Q: What does r²SCAN+rVV10 give for the (221̄) facet of TaTe₂I₂ (C2/m)?
A: The surface energy γ is 0.18 J m⁻².

Task: estimate the r²SCAN result for the (01-15) surface of TiTa2C2 (R-3m).
Answer: surface energy γ 2.37 J m⁻²

Task: estimate the r²SCAN result for the (001) facet of Zr₃Ge₄SbTe (Amm2).
Answer: surface energy γ 0.08 J m⁻²

Q: What does r²SCAN give for the (210) facet of A15 Nb₃Ge?
A: The surface energy γ is 2.11 J m⁻².

Task: estimate the r²SCAN result for the (011̄3) facet of LuCuSe₂ (P3m1).
Answer: surface energy γ 0.47 J m⁻²

Q: What does r²SCAN give for the (112) surface of BaPtIn2 (Cmcm)?
A: The surface energy γ is 0.66 J m⁻².

Q: What does r²SCAN give for the (101) facet of BaCdO₂ (Pnma)?
A: The surface energy γ is 0.78 J m⁻².

Q: What does r²SCAN+rVV10 give for the (001) facet of Gd₃NTe₃ (Cmce)?
A: The surface energy γ is 0.54 J m⁻².

Task: estimate the r²SCAN result for the (110) surface of MnFe6Si (Pm-3).
Answer: surface energy γ 2.21 J m⁻²

Task: estimate the r²SCAN result for the (0001) facet of RbCu₃Te₂ (P3̄m1).
Answer: surface energy γ 0.21 J m⁻²

Q: What does r²SCAN+rVV10 give for the (001) facet of Ba₅Ru₂O₉(O₂) (C2/c)?
A: The surface energy γ is 0.90 J m⁻².

Q: What does r²SCAN give for the (110) facet of K₂ZnSiSe₄ (I4̄2m)?
A: The surface energy γ is 0.21 J m⁻².